DFT results

## amorphous SiO2 with 4.1 OH/nm², reaction [C6H4N3]* + MoCl5 → Cl* + [C6H4N3]MoCl4 at a full inhibitor layer of benzotriazole (bound by benzotriazole + OH* → C6H4N3* + H2O; 2.1 per nm²), 1.45 nm² surface unit cell
HSE06-D3(BJ)//r2SCAN+rVV10 results
remark: not checked against measurements; from a constrained structure, not a true saddle; one patch of a glass that a learned potential made; the slab has a lower form
transition-state energy relative to the separated reactants: 1.10 eV
Ea from the adsorbed state: 2.14 eV

## W (110), bare, reaction Mo(cht)(CO)3 → C10H7MoO3* + H* (by C-H scission; Mo(cht)(CO)3 = tricarbonyl(cycloheptatriene)molybdenum) at a full inhibitor layer of (dimethylamino)trimethylsilane (bound by SiMe3(NMe2) → SiC5H14N* + ½ H2; 2.0 per nm²), 1.48 nm² surface unit cell
rev-vdW-DF2//r2SCAN+rVV10 results
remark: not checked against measurements; the inhibitors move aside, over an unknown barrier
transition-state energy relative to the separated reactants: 1.06 eV
Ea from the adsorbed state: 1.60 eV
ΔETS, inhibited minus uninhibited surface, each at its best site: 6.31 eV
ΔE_rxn (separated reactants → adsorbed products): 0.09 eV

## bare Ru(0001), reaction CoCp(CO)2 → Co(C5H5)(CO)* + CO* (CoCp(CO)2 = dicarbonyl(cyclopentadienyl)cobalt) at a full inhibitor layer of butanethiol (bound by BuSH → C4H9S* + ½ H2; 5.7 per nm²), less one molecule per cell,, 1.57 nm² cell
r2SCAN+rVV10 results
remark: not checked against measurements; the inhibitors move aside, over an unknown barrier; the top may be a constrained point on the way into the layer
transition-state energy relative to the separated reactants: 0.71 eV

## amorphous Si3N4 with 4.3 NH2 and 4.3 NH per nm², reaction N-H* + Ru(EtCp)2 → N-Ru(EtCp)* + EtCpH (Ru(EtCp)2 = bis(ethylcyclopentadienyl)ruthenium) at a full inhibitor layer of HCOOH (bound by HCOOH + NH2* → CHO2* + NH3; 4.3 per nm²), less one molecule per cell,, 1.16 nm² cell
HSE06-D3(BJ)//r2SCAN+rVV10 results
remark: not checked against measurements; an unconfirmed saddle; its edge-sharing tetrahedra may be unusually reactive; one patch of a glass that a learned potential made; the slab has a lower form
transition-state energy relative to the separated reactants: 1.99 eV
ΔETS, inhibited minus uninhibited surface, each at its best site: 0.31 eV

## amorphous Al2O3 with 7.2 OH per nm², reaction Mo(C6H6)2 → Mo(C6H6)* + C6H6 at a full inhibitor layer of bis(dimethylamino)dimethylsilane (bound by SiMe2(NMe2)2 + H* → SiC4H12N* + C2H7N; 1.8 per nm²), less one molecule per cell,, 1.11 nm² cell
HSE06-D3(BJ)//r2SCAN+rVV10 results
remark: not checked against measurements; a structure isn't fully relaxed; from a constrained structure, not a true saddle; one patch of a glass that a learned potential made; the slab has a lower form; the true top may be higher
transition-state energy relative to the separated reactants: -0.04 eV
ΔETS, inhibited minus uninhibited surface, each at its best site: -0.86 eV